At the DFT-HSE06 level, Al$_{3}$RhSn$_{2}$Y$_{3}$ (space group P$\bar{6}$2m) shows a DOS within ~0.2 eV of E$_{F}$ of 0.215 states/eV per atom.